## Pu<sub>2</sub>RuPb in #123
r2SCAN results
permittivity at 633 nm (ε1): -2.9
permittivity at 633 nm (ε2): 24

## La<sub>2</sub>IrBr in #166
r2SCAN+rVV10 results
absorption of a small sphere in water (400 to 700 nm): 11 μm²/μm³
absorption of a small sphere in water (700 to 1350 nm): 10 μm²/μm³